We ran r²SCAN+rVV10 on a free-standing (001) film of 6 cation layers cut from brookite (Pbca) TiO2 (indexed on a 9.2 × 5.4 × 5.1 Å cell, with 1 × (O replaced by 2 Cl) on each face per 50 Å² cell) (remark: not checked against measurements) and found that its Δd_1,2/d_bulk (cation layers counted from the surface, average of both surfaces) is 2.0 %, its Δd_2,3/d_bulk (cation layers counted from the surface, average of both surfaces) is 0.7 % and its Δd_3,4/d_bulk (cation layers counted from the surface, average of both surfaces) is 0.0 %.
When a free-standing rutile (P42/mnm) GeO2(100) slab with 6 cation layers (2×2 cell, with 3 H2O taken up on each face per 51 Å² cell) is calculated with r²SCAN+rVV10 (remark: not checked against measurements), the Δd_1,2/d_bulk (cation layers counted from the surface, average of both surfaces) is 0.6 %, the Δd_2,3/d_bulk (cation layers counted from the surface, average of both surfaces) is 0.3 % and the Δd_3,4/d_bulk (cation layers counted from the surface, average of both surfaces) is 0.2 %.
We ran r²SCAN+rVV10 on a free-standing (10-10) film of 4 cation layers cut from hexagonal (P-3m1) La2O3 (indexed on a 3.9 × 3.9 × 6.1 Å cell, 2×1 cell, with 2 HF taken up on each face per 48 Å² cell) (remark: not checked against measurements) and found that its Δd_1,2/d_bulk (cation layers counted from the surface, average of both surfaces) is -1.4 % and its Δd_2,3/d_bulk (cation layers counted from the surface, average of both surfaces) is 0.9 %.
We ran r²SCAN+rVV10 on an isolated slab with 8 metal-atom layers built from bulk P21/c HfO2 in the (-101) orientation (with 3 NH3 taken up on each face per 35 Å² cell) (remark: not checked against measurements) and found that its Δd_1,2/d_bulk (cation layers counted from the surface, average of both surfaces) is -4.0 %, its Δd_2,3/d_bulk (cation layers counted from the surface, average of both surfaces) is 2.6 %, its Δd_3,4/d_bulk (cation layers counted from the surface, average of both surfaces) is 0.7 % and its Δd_4,5/d_bulk (cation layers counted from the surface, average of both surfaces) is 0.3 %.